DFT results

We ran PET-OMAD-S (machine-learned potential) on In2ScAl5N8 (Cm) (remark: without LO-TO splitting) and found that its top optical phonon is 782 cm-1.
We ran HSE06 on WCo2Cu (I4/mmm) (remark: without LO-TO splitting) and found that its top optical phonon is 276 cm-1.